{"formula": "F-terminated monoclinic HfO₂(001) (7.6 bridging F/nm²)", "case": "surface Hf atom (bonded to 4 O and 2 F, and to F of the adsorbate; 0.9 Å below the adsorbate-free surface's top heavy atom) beside reacted MoF6 (split into F5Mo (on Hf and O) and F (on Hf)), coverage 0.95 per nm²", "xc": "r2SCAN ΔSCF on r2SCAN+rVV10 geometries", "remark": "its lab check passed, but had no case like this; one of several forms of this termination; the surface is metastable, as it has a lower form; its calibration, in a metal, may not carry over; other products may be lower; less sure for a transition metal in a compound", "Hf 4f7/2 binding energy (referenced to the vacuum level of the adsorbate-free surface, calibrated to one measured line) [eV]": 23.31}